Computed values

pristine W(110) compared with an amorphous Si3N4 surface carrying 4.3 NH2 and 4.3 NH groups per nm², initial uptake of MoCl5 after the inhibitor p-toluidine (100 Pa; a layer with a one-molecule gap in each cell wherever it stays), precursor at 10 Pa by transition-state theory on r²SCAN+rVV10 (no better than guessing on published processes) (remark: this method missed its lab check on sticking probabilities; first steps on ideal surfaces, not a film's selectivity; one patch of a glass that a learned potential made; the slab has a lower form; this approach missed its lab check on selectivity; uptake on Si3N4 may be too high; uptake on W(110) may be too high) → log10 of the uptake rate on W(110) over that on Si3N4 (250 °C) 0.0, log10 of the uptake rate on W(110) over that on Si3N4 (400 °C) 0.1, log10 of the uptake rate on W(110) over that on Si3N4 (550 °C) 0.5